DFT results

r2SCAN-L gives a lead-on-gallium substitution (Pb(Ga)) in rock-salt GaTe (1 in 27) (remark: doubtful: it includes the strain energy of another functional's geometry) a substitutional energy of 0.00 eV.
r²SCAN gives a neutral titanium vacancy (V(Ti)) in titanium tantalum antimonide (TiTaSb) (I4/mmm, tetragonal) (30-atom cell, from the pure elements) a formation enthalpy of 1.28 eV.
LDA predicts that an aluminum-on-mercury substitution (Al(Hg)) in magnesium cadmium mercury telluride (MgCdHgTe3) (Cm, monoclinic) (1 in 6) (remark: doubtful: it includes the strain energy of another functional's geometry) has a substitutional energy of 0.05 eV.
HSEsol gives Pt2CuS4 (P2/m) a calculated largest gap near E_F of 0.905 eV and a calculated highest occupied to lowest unoccupied eigenvalue gap of 0.905 eV.